{"formula": "MgCd3Sn2O8", "sg": "Pm", "case": "neutral O interstitial, 56-atom cell, from the pure elements", "xc": "r²SCAN+D3(BJ)", "formation energy [eV]": 1.52}
{"formula": "Mg3Hf3Zr", "sg": "P63/m", "case": "neutral Zr interstitial, 28-atom cell, from the pure elements", "xc": "PET-OMat-S (machine-learned potential)", "formation energy [eV]": 2.41}
{"formula": "YbMgSn", "sg": "P31m", "case": "neutral Yb vacancy, 27-atom cell, from the pure elements", "xc": "SCAN", "remark": "doubtful: it includes the strain energy of another functional's geometry", "formation energy [eV]": 2.89}
{"formula": "InGa2P2Sb", "sg": "Cm, No. 8", "case": "neutral Sb(In), 36-atom supercell, referenced to the pure elements", "xc": "WC", "remark": "doubtful: it includes the strain energy of another functional's geometry", "formation energy [eV]": 1.76}
{"formula": "FeCoAl", "sg": "P3m1", "case": "neutral Co vacancy (14-fold site), 36-atom cell, from the pure elements", "xc": "r2SCAN", "formation energy [eV]": 1.50}
{"formula": "BeNi2Si", "sg": "P4/mmm, No. 123", "case": "neutral Vac(Si), 32-atom supercell, referenced to the pure elements", "xc": "PBEsol", "formation energy [eV]": 1.20}
{"formula": "Rb2PdF3Cl", "sg": "Amm2, No. 38", "case": "neutral Vac(Cl), 28-atom supercell, referenced to the pure elements", "xc": "r2SCAN", "formation energy [eV]": 2.62}
{"formula": "HfZr2Ti2N5", "sg": "I4mm, No. 107", "case": "neutral Ti(Zr) (site 2 of 2), 50-atom supercell, referenced to the pure elements", "xc": "r2SCAN", "formation energy [eV]": 0.02}